Computed values

GFN1-xTB (tight binding) gives SnGe4Si (C2) (+5.4% shear strain between [100] and [010]) a total energy per atom referenced to zero strain of 9.249 meV per atom and a τ of 2.430 GPa.